Simulation summary

Pd3Ir2 (R-3m, no. 166) was studied in PBEsol, where its electronic density of states near the Fermi level (within about 0.4 eV) equals 1.246 states/eV per atom.
A (11-20) slab of Nb2TiN3 (P-6m2, no. 187) (t_film = 7.3 Å) was studied in SevenNet-0 (machine-learned potential), where its surface energy γ equals 2.29 J/m².
Within PBEsol, vanadium replacing Ta in NiTa (P4/nmm, no. 129) (1 of 16 replaced) is found to have a substitution energy E_sub of 0.35 eV.
Within PBEsol, a film with its surfaces parallel to the (001) planes of NiIr2 (slab thickness ca. 12 Å, Miller indices {110} in the underlying cubic lattice, Pd substitution at the outermost Ir positions) is found to have a work function Φ of 4.34 eV.
Within BEEF-vdW, a (110) slab of Sn4RhLa2 (Amm2, no. 38) (t_film = 8.1 Å) is found to have a theoretical E_gap of 0.00 eV.
Within mBEEF, Au replacing Mg (site 3 of 3) in In4Mg9 (I4/m, no. 87) (1 of 27 replaced) is found to have an electronic density of states near the Fermi level (within about 0.4 eV) of 0.371 states/eV per atom.
Within HSE06, a (010) slab of Al3InAs3Sb (Cm, no. 8) (t_film = 4.2 Å) is found to have a theoretical direct gap Eg,dir of 2.587 eV.
The (010) surface of PdAu2Sn4 (C2/m) (6.3 Å film) was studied in PBEsol, where its surface energy γ equals 0.86 J/m².
Re replacing Ni in Ni2ZrSi2 (I4/mmm, no. 139) (1 of 10 replaced) was studied in r2SCAN, where its substitution energy E_sub equals 1.30 eV.
A neutral W-on-Mo antisite (site 2 of 2) in NbWMo2Se8 (Cm) (24-atom cell, from the pure elements) was studied in r2SCAN+rVV10, where its E_form equals 0.43 eV.
Within AM05, Ir substituting for Ga in rock-salt GaN (Fm-3m) (1 in 27) is found to have a theoretical HOMO-LUMO gap of 0.120 eV.
Within SevenNet-l3i5 (machine-learned potential), SrAuP (Cmc21) is found to have a bulk modulus B0 of 36 GPa.
Al6PAs5 (R3) was studied in PET-OMAD-S+D3(BJ) (machine-learned potential), where its VRH shear modulus G equals 35.70 GPa, its Young's modulus (Voigt–Reuss–Hill average) equals 92.16 GPa, its c11 equals 125.7 GPa, its c12 equals 55.68 GPa, its c13 equals 37.39 GPa and its c33 equals 148.8 GPa.
Within LDA, Ta2MoCN2 (Pm) is found to have a theoretical E_gap of 0.00 eV.
Within HSE12s, a neutral Ag-on-Zr antisite in Ag2Pd5Zr (I4/mmm, no. 139) (32-atom supercell) is found to have an electronic density of states near the Fermi level (within about 0.4 eV) of 0.193 states/eV per atom.
Within r2SCAN, a neutral Br interstitial in Sr2H2BrI (P4mm) (24-atom cell, from the pure elements) is found to have an E_form of 0.40 eV.